[PBEsol] Co3Ge4 (space group C2/m): volume = 13.7 Å³ per atom
[PBEsol] BaCuBSe3 (space group C2/m): volume = 23.4 Å³ per atom